compound & space group & functional & result \\
\hline
LaGeSbO$_6$ & #149 & r2SCAN shifted to the HSE06 gap & long-wavelength refractive index 1.87; ε$_{inf}$ 3.50; refractive index at a wavelength of 589 nm 1.90; Δn (long-wavelength limit) 0.015; birefringence (λ = 589 nm) 0.016; Abbe number 48 \\
Sc$_2$NiZn$_{16}$ & #160 & r²SCAN & unscreened plasma energy of the conduction electrons 3.51 eV; lowest principal unscreened plasma frequency 3.32 eV; position of the lowest plasmon resonance 13.00 eV; localized surface plasmon resonance quality factor −ε$_1$/ε$_2$ at 633 nm 0.03; solar absorptance of an opaque sample 36 %; T$_{lum}$ (film thickness 10 nm) 21 % \\
CsGaCr$_2$O$_8$ & #12 & r²SCAN & calculated min. direct gap 2.82 eV \\
PaO$_2$I & #63 & r2SCAN+rVV10 & calculated E$_{gap}$ 1.73 eV \\
SrCaMo$_2$O$_8$ & #119 & r²SCAN & calculated E$_{gap}$ 4.28 eV \\
NbMoCo$_6$ & #187 & r²SCAN & Mo quadrupolar coupling constant C$_Q$ (absolute value) 1.14 MHz; highest Mo NQR frequency 0.342 MHz \\
Sc$_2$V$_4$Al$_3$C$_3$ i-MAX phase & - & r²SCAN & net spin moment 0.06 μB per atom \\
Ca$_4$Ag$_2$Au & #166 & r²SCAN & reflectivity at 450 nm 44 %; reflectivity at 550 nm 67 %; reflectivity at 633 nm 75 %; reflectivity at 650 nm 76 % \\